Computed values

Formula  Space group  System  Method  Remark  Result
trigonal W2SSeTe2  P3m1  As_S defect, 1 in every 4 substituted  r²SCAN+rVV10  doubtful: the moment doesn't fit the electron count, so bands are partly filled on this k-mesh  net spin moment of the cell 0.561 μB; largest spin moment on one atom 0.072 μB
CaBe2As2  P-3m1  (11-20) surface, 11.4 Å film  HSE06  -  calculated band gap 1.65 eV